DFT results

## monoclinic Al8Mo3 intermetallic in C2/m, monoclinic, v_Al–O_i complex, Al vacancy on Wyckoff 4i, NN Al at 2.65 Å, β = 101°
RPBE results
remark: not checked against measurements
formation energy relative to the most stable O site in the extreme Al-rich limit, where a native defect has zero formation energy: 2.93 eV
formation energy relative to the most stable O site in the extreme Mo-rich limit, where a native defect has zero formation energy: 0.54 eV
relative formation energy of O (most stable site = 0) at chemical potentials midway between the two limits: 1.30 eV